How well do first-principles methods describe Ni3ZnN (Pm-3m)?

### Superconducting temperature
| source | value | notes |
|---|---|---|
| anisotropic Eliashberg theory in PBEsol | 12 K | calculated |
| isotropic Eliashberg theory in PBEsol | 11.2 K | calculated |
| experiment | 3 K | cubic anti-perovskite |